Simulation summary

r²SCAN+rVV10 run on (110) surface of tetragonal (P42/nmc) ZrO2, indexed on the primitive cell, with water at a chemical potential of -1.5 eV from a free molecule's energy at 0 K, lowest termination found (remark: not checked against measurements) finished: water coverage = 7.6 H2O per nm²
r²SCAN+rVV10 run on (112) surface of tetragonal (P42/nmc) Hf0.5Zr0.5O2, indexed on the primitive cell, with water at a chemical potential of -1.5 eV from a free molecule's energy at 0 K, lowest termination found (remark: not checked against measurements) finished: water coverage = 2.7 H2O per nm²
r²SCAN+rVV10 run on (111) surface of m-phase (P21/c) HfO₂, with water at a chemical potential of -1.5 eV from a free molecule's energy at 0 K, lowest termination found (remark: not checked against measurements) finished: water coverage = 4.1 H2O per nm²
r²SCAN+rVV10 run on (110) surface of zinc blende (F-43m) AlN, with water at a chemical potential of -1.5 eV from a free molecule's energy at 0 K, lowest termination found (remark: not checked against measurements) finished: water coverage = 9.3 H2O per nm²
r²SCAN+rVV10 run on (001) surface of brookite (Pbca) TiO2, long axis a, with water at a chemical potential of -1.0 eV from a free molecule's energy at 0 K, lowest termination found (remark: not checked against measurements) finished: water coverage = 6.0 H2O per nm²
r²SCAN+rVV10 run on the (210) surface of rock salt (Fm-3m) MgO, with water at a chemical potential of -1.0 eV from a free molecule's energy at 0 K, lowest termination found (remark: not checked against measurements) finished: water coverage = 10.2 H2O per nm²